crystal & space group & case & functional & remark & result \\
\hline
zircon-type hafnium silicate & - & substitutional Al on the Si site paired with substitutional Ti on the Hf site, charge 0, spin 1/2, about Cs symmetry, nucleus: Al with 4 O at 1.70 to 1.83 Å, part of the defect, 1.83 Å from the atom with the most spin & HSE06 & the sign means little, as η is near 1 & quadrupole coupling eQVzz/h of ²⁷Al 13.1 MHz; field-gradient asymmetry η 0.90 \\
pristine (001) facet of monoclinic-phase HfO2 & - & ordered monolayer of the phosphonic acid C11H23O3P (R-PO(OH)2 → RPO3H* + H*, R = undec-10-enyl, H* on a surface anion) & optB88-vdW on rev-vdW-DF2 geometries & this kind of calculation missed its lab check; at one density or more, includes a rearrangement of the surface; at one density or more, protons moved, so the layer isn't quite the equation's product & packing density with the lowest energy per molecule (out of 2.53 and 3.79) 2.53 molecules/nm² \\
diamond cubic silicon & - & substitutional Se atom paired with F at an interstitial site, in its lowest form at each charge & HSE06 & - & transition level above the valence band top at a hydrostatic volume change of -1.5% (+1/0) 1.065 eV; transition level above the valence band top at a hydrostatic volume change of +1.5% (+1/0) 1.100 eV; transition level above the valence band top at -1% strain under uniaxial stress along [110] in the most favourable orientation (+1/0) 0.999 eV \\
tetragonal niobium arsenide & I41md, tetragonal & freestanding (100) thin film (t = 0.69 nm), 4 atomic layers, with 2.4 O atoms/nm² adsorbed in an ordered layer on the top face, 300 K, current along [010] & r2SCAN & not checked against measurements; a slightly lower magnetic state may exist & ballistic conductance per width 2.27 G₀/nm; ballistic conductance per cross-sectional area 0.254 ×10¹⁵ S/m²; ratio to the bulk's ballistic conductance per area 5.04; ratio to the bulk's conductivity (at the same constant relaxation time) 1.97 \\
neutral aqueous hydrolysis of Ti(OH)3–OTi(OH)3 (a cluster mimicking TiO2) at the Ti–O bond & - & 2 further explicit waters, in pure water, hydrolysis & LC-ωPBE-D3(BJ)/SMD//B3LYP-D4 & this method missed its lab check; the change with temperature is unreliable; the metal has fewer neighbors than in many solids, so may react far more easily than its film; the metal may hold too few waters; ωB97M-V's barriers on metals are below measured ones; forms with a further bridge, which can be much lower, were left out & log10 of the Eyring rate per bond in s⁻¹ (80 °C, in pure water) 4.0; log10 of the Eyring rate per bond in s⁻¹ (160 °C, in pure water) 3.9 \\
β-phase Ga2O3(010) surface after hydroxylation, with areal densities of 5.8 nm⁻² for terminal OH and 5.8 nm⁻² for bridging OH & - & reaction O-H* + Ga(acac)3 → O-Ga(acac)2* + Hacac (first ligand exchange), 1.37 nm² cell & ωB97M-V//r2SCAN+rVV10 & not checked against measurements & reaction energy (from the separated reactants to the separated products) -0.05 eV; reaction energy (from the separated reactants to the separated products, at the best site found) -0.95 eV; reaction energy (from the separated reactants to the adsorbed products, before desorption) -1.13 eV; desorption energy of the gaseous product 1.09 eV \\
Ta(NtBu)(NEt2)3 adsorbed on bare hexagonal La2O3(0001) & - & coverage 0.62 per nm², intact & r2SCAN+rVV10 & - & deformation energy of the surface 0.86 eV; deformation energy of the adsorbate 2.54 eV; interaction energy of the deformed adsorbate and surface -5.26 eV; nonlocal dispersion term of the adsorption energy -1.42 eV \\
gas-phase reaction TaHBr4 + H2 → TaH2Br3 + HBr & - & - & ωB97M-V//ωB97X-D3(BJ) & this method missed its lab check on activation energies & activation enthalpy at 298 K (from separated reactants, singlet path) 125.2 kJ/mol \\
baddeleyite (zirconia) & - & substitutional Ti on the Zr site paired with a missing O atom, charge -1, spin 1/2, on the O site with 3 Zr at a mean 2.09 Å, about C1 symmetry, nucleus: O with 3 Zr at 2.11 to 2.22 Å and 1 Ti at 2.22 Å, 2.22 Å from the atom with the most spin & r2SCAN on HSE06 geometries & - & quadrupole coupling eQVzz/h of ¹⁷O -0.67 MHz; net spin on the atom (in its Voronoi cell) 0.023 electrons \\
orthorhombic titanium monosilicide & Pnma, orthorhombic & substitutional Sb on the Si site, rich limits set by the pure elements or spontaneous vacancies, ignoring other compounds & PBEsol on r2SCAN geometries & not checked against measurements & solution energy (Ti-rich, Sb from bulk Sb) 0.21 eV; solution energy (Si-rich, Sb from bulk Sb) 1.92 eV \\
perovskite-type CaTiO3 in which neodymium replaces 1 of the calcium atoms and aluminum replaces 1 of the titanium atoms in 8 formula units & - & one quasi-random cell, stress-free, space group P1 & HSE06 on r2SCAN+rVV10 geometries & not checked against measurements; 4f levels left out & computed band gap 3.92 eV \\
Nb_1 on Al(111) & - & - & transition-state theory on PBEsol with r2SCAN+rVV10's prefactor & the same calculation in r2SCAN+rVV10 missed its lab check on barriers; functionals disagree on its spin; only a scale, as the barrier is under 3 kT & rate per path of hopping in the easiest direction (250 °C) 2e+11 s⁻¹; rate per path of hopping in the easiest direction (400 °C) 3.6e+11 s⁻¹ \\
amorphous indium-gallium oxide (1:1 In:Ga) & - & In atom (bonded to 5 O at 2.11 to 2.24 Å), defect-free, quenched sample 7 & HSE06 on r2SCAN geometries & such values missed their lab check, which had only other elements; a learned potential made the glass & quadrupole coupling C_Q of ¹¹⁵In 250 MHz \\
low-cristobalite SiO2(101) carrying 4.9 single (Q³) SiOH groups per 100 Å² & - & reaction O-SiH2(NHtBu)* + iPrOH → O-SiH2(OiPr)* + tBuNH2 (co-reactant's ligand exchange; following O-H* + SiH2(NHtBu)2 → O-SiH2(NHtBu)* + tBuNH2; the grafted Si is bonded to one O of the surface), 1.63 nm² cell & r2SCAN+rVV10 & this method missed its lab check on barriers; a higher saddle may lie on the way & activation barrier (from the adsorbed state) 0.72 eV; transition-state energy (relative to the separated reactants) -0.20 eV \\
zinc-blende gallium arsenide & - & substitutional Co on the Ga site, charge -1, spin 3/2, about Td symmetry, nucleus: Ga with 4 As at 2.43 to 2.46 Å, 3.98 Å from the atom with the most spin, mean of 12 alike & DD-PBE0 on HSE06 geometries & the isotropic part lacks core polarization & isotropic ⁶⁹Ga hyperfine coupling a 13.6 MHz; axial ⁶⁹Ga hyperfine coupling b (A∥ = a + 2b) 0.91 MHz \\
splitting of surface-bound CH3CHCH into surface-bound CH2CHCH and one hydrogen adatom on the nickel/silicon-terminated (010) face of NiSi (b the shortest axis, c the longest) & - & - & harmonic transition-state theory on optB88-vdW//rev-vdW-DF2 & the same calculation in rev-vdW-DF2 missed its lab check on barriers & log10 of the forward rate constant in s⁻¹ (200 °C) 3.3; log10 of the forward rate constant in s⁻¹ (300 °C) 4.9; log10 of the forward rate constant in s⁻¹ (400 °C) 6.0; log10 of the backward rate constant in s⁻¹ (300 °C, per site at unit coverages) 3.8 \\
corundum (alumina) & - & substitutional C on the O site paired with substitutional Si on the Al site, charge +1, C1 symmetry, local vibrational mode: the only one, shared by the defect's C and Si & HSE06 at r2SCAN's lattice & its lab check passed, but had no case like this & harmonic wavenumber 946 cm-1 \\
bare (001) surface of C54-TiSi2 & - & surface Ti atom (bonded to 7 Si, and to N of the adsorbate; 0.2 Å above the adsorbate-free surface's top heavy atom; one of 2 alike) beside intact adsorbed Ta(NtBu)(NEt2)3, coverage 0.64 per nm² & r2SCAN on r2SCAN+rVV10 geometries & the thin slab distorts; the surface is metastable, as it has a lower form; partly dissociated, with a bond stretched by over 18%; at best metastable, as a reacted form is lower; a bond of the surface opens & Bader charge of Ti (ground state) 1.39 e; Bader charge of Ti (with the core hole, counting its charge) 0.98 e; range of the initial-state Ti 2p3/2 shifts over the like atoms (highest less lowest) 0.16 eV \\
adsorbed Al monomer on the clean (0001) surface of beta-Si3N4 & - & - & rev-vdW-DF2 & the same calculation in r2SCAN+rVV10 missed its lab check on metal adatoms; it lies within the top layers, so is no ordinary adatom; the surface is metastable, as it has a lower form & adsorption energy from the free atom (negative if bound) -4.490 eV \\
N2 adsorbate on a clean bixbyite In2O3(111) slab & - & coverage 0.56 per nm², intact & r2SCAN+rVV10 & - & net Bader charge on the adsorbate -0.01 e; vacuum level shift on adsorption -0.08 eV \\
SiH3Cl* dissociation into SiH2Cl* and H* on Si-terminated TaSi2(10-12) with 15.7 preadsorbed F atoms per nm² & - & 1.53 nm² cell & RPBE//rev-vdW-DF2 & the layer has a lower arrangement that the search missed; the surface itself rearranges; counts from the reactant's rearranged layer; the top may be too high, as its layer is in a higher form than the reactant's; the search may have missed a lower arrangement of the layer; may include a further rebuilding of the surface; the saddle is mainly another motion than the bond's breaking & energy of the transition state relative to the gas-phase reactant 1.55 eV \\
gaseous VH2 & - & name: vanadium dihydride & binary-encounter-Bethe (BEB) theory on G0W0 levels//ωB97X-D3(BJ) & not checked against measurements & peak total electron-impact ionization cross section 5.83 Å²; electron energy at the peak of the ionization cross section 66 eV \\
amorphous Zr2Al2O7 & - & one Kr atom, at one cell's bottleneck, centred 0.98 Å from the nearest atom of the undisturbed glass, closest contact Kr to O 2.47 Å & transition-state theory on r2SCAN+rVV10 & not checked against measurements; a learned potential made the glass; bonds of the glass change; what the saddle joins is unconfirmed; the barrier is only a lower bound for its path; a lower path may be missing; uncertain by an order of magnitude or more; a real film may be far more permeable & log10 of the permeability in mol/(m s Pa) (that cell's, dilute gas, 25 °C) -116.2; log10 of the permeability in mol/(m s Pa) (that cell's, dilute gas, 200 °C) -78.6; log10 of the permeability in mol/(m s Pa) (that cell's, dilute gas, 400 °C) -59.6 \\
amorphous indium-zinc oxide (1:5 In:Zn) & - & O atom (bonded to 3 In; 3.70 Å from the defect) at two interstitial H from a split H2 (charge 0; as one H on metal and a hydroxyl; the metals nearest to either H are Zn at 1.6 Å, Zn at 2.4 Å, Zn at 2.5 Å, In at 2.6 Å and In at 2.7 Å) & r2SCAN & such values missed their lab check; a learned potential made the glass; includes a lasting rearrangement of the glass & quadrupole coupling C_Q of ¹⁷O 3.52 MHz; field-gradient asymmetry η 0.25 \\